At the r2SCAN level, PtFe$_{2}$ (No. 164) shows a D(E) averaged from about 0.2 eV below to about 0.2 eV above E$_{F}$ of 0.931 states/eV per atom, a spin polarization ratio near the Fermi energy of -69.95 % and a largest local spin magnetic moment μ$_{spin}$ of 3.219 Bohr magnetons.

According to HISS, TiTa5Ge3 (R3) (+1.6% biaxial strain in the (0001) plane, other dimensions held) has a D(E) averaged from about 0.2 eV below to about 0.2 eV above E$_{F}$ of 0.325 states/eV per atom, an E$_{strained}$ − E$_{unstrained}$ of 9.159 meV/atom and a direction-averaged in-plane stress σ$_{ip}$ (positive for tension) of 5.018 GPa.

According to PBEsol, Ni$_{3}$Pd$_{3}$FeMn (No. 12) has a D(E) averaged from about 0.2 eV below to about 0.2 eV above E$_{F}$ of 0.716 states/eV per atom, a spin polarization ratio near the Fermi energy of -46.43 %, an isotropic shear modulus μ (Hill approximation) of 93.98 GPa, a Young's modulus E in the Hill approximation of 243.6 GPa, a largest local spin magnetic moment μ$_{spin}$ of 3.578 Bohr magnetons and a VRH Poisson's ratio of 0.296.

At the PBEsol level, CoNi6Sb (P4/mmm) (+1% biaxial strain in the (110) plane, other dimensions held) shows a D(E) averaged from about 0.2 eV below to about 0.2 eV above E$_{F}$ of 1.300 states/eV per atom, a spin polarization ratio near the Fermi energy of -71.78 %, a largest local spin magnetic moment μ$_{spin}$ of 1.851 Bohr magnetons, an E$_{strained}$ − E$_{unstrained}$ of 3.077 meV/atom and a direction-averaged in-plane stress σ$_{ip}$ (positive for tension) of 4.398 GPa.

According to optPBE-vdW, La$_{2}$BaO$_{2}$ (No. 139) (biaxially strained by +3% in the (110) plane) has a D(E) averaged from about 0.2 eV below to about 0.2 eV above E$_{F}$ of 1.033 states/eV per atom, an E$_{strained}$ − E$_{unstrained}$ of 10.35 meV/atom and a direction-averaged in-plane stress σ$_{ip}$ (positive for tension) of 1.640 GPa.

At the BEEF-vdW level, Al$_{5}$PtMoNb (No. 25) shows a D(E) averaged from about 0.2 eV below to about 0.2 eV above E$_{F}$ of 0.453 states/eV per atom.

At the PBEsol level, Cu$_{2}$Ag (No. 63) (+4.5% [100]/[010] shear strain) shows a D(E) averaged from about 0.2 eV below to about 0.2 eV above E$_{F}$ of 0.306 states/eV per atom, an E$_{strained}$ − E$_{unstrained}$ of 5.651 meV/atom and a shear stress component of 3.006 GPa.

At the PBEsol level, AlB$_{3}$NP$_{3}$ (No. 6) shows a D(E) averaged from about 0.2 eV below to about 0.2 eV above E$_{F}$ of 0.118 states/eV per atom.

At the HSE06 level, CuFeTi$_{2}$ (No. 123) shows a D(E) averaged from about 0.2 eV below to about 0.2 eV above E$_{F}$ of 0.646 states/eV per atom, a mean Fermi speed of 3.000 10⁵ m/s, an isotropic shear modulus μ (Hill approximation) of 78.97 GPa, a Young's modulus E in the Hill approximation of 205.4 GPa, an elastic constant C$_{11}$ of 293.0 GPa and an elastic constant C$_{12}$ of 93.16 GPa.

According to r2SCAN+SOC, InAg$_{6}$V (No. 123) (remark: not the ground state) has a D(E) averaged from about 0.2 eV below to about 0.2 eV above E$_{F}$ of 0.399 states/eV per atom, a largest local spin magnetic moment μ$_{spin}$ of 2.716 Bohr magnetons and a maximum on-site orbital magnetic moment (absolute value) of 0.030 Bohr magnetons.

At the LDA level, HfS$_{2}$ (hafnium(IV) sulfide) (No. 194) shows a D(E) averaged from about 0.2 eV below to about 0.2 eV above E$_{F}$ of 0.203 states/eV per atom.

At the TM level, A15 SnV$_{3}$ shows a D(E) averaged from about 0.2 eV below to about 0.2 eV above E$_{F}$ of 1.527 states/eV per atom.

According to SCAN, T′-lanthanum copper oxide has a D(E) averaged from about 0.2 eV below to about 0.2 eV above E$_{F}$ of 0.106 states/eV per atom.

At the r2SCAN level, SrIr2Si2 (I4/mmm) shows a D(E) averaged from about 0.2 eV below to about 0.2 eV above E$_{F}$ of 0.243 states/eV per atom.

At the r2SCAN+rVV10 level, Al$_{2}$Cu$_{2}$AgIr$_{3}$ (No. 47) shows a D(E) averaged from about 0.2 eV below to about 0.2 eV above E$_{F}$ of 0.411 states/eV per atom.

At the r2SCAN+SOC level, In$_{2}$Ni$_{4}$Au$_{3}$ (No. 12) (biaxially strained by +1% in the (001) plane) shows a D(E) averaged from about 0.2 eV below to about 0.2 eV above E$_{F}$ of 0.541 states/eV per atom.